Simulation summary

hybrid DFT (HSE06) run on gallium and niobium co-doped ZrO2, monoclinic P21/c polymorph, 6.25% and 6.25% of cation sites respectively, stress-free, Zr28Ga2Nb2O64 SQS supercell, one configuration (remark: not checked against measurements) finished: ⟨ε_∞⟩ = 4.56
HSE06 on r2SCAN geometries run on 3C-SiC (F-43m) with P on 6.25% of the C sites (3.0×10²¹ cm⁻³), periodic array of neutral dopants, at the undoped r2SCAN lattice, no spin-orbit coupling (remark: not checked against measurements) finished: shift of the lowest split CBM level upon doping = -0.746 eV, spectral weight (split conduction band edge, lowest level) = 32 %, shift of the second-lowest split CBM level upon doping = -0.060 eV, spectral weight of the second-lowest sublevel of the split CBM = 66 %